DFT results

Cs2InBiBr5Cl [#107]
functional: PBE+SOC
remark: doubtful: it includes the strain energy of another functional's geometry
enthalpy of mixing ΔH_mix from the Fm-3m end members Cs2InBiCl6 and Cs2InBiBr6: 1.079 meV per atom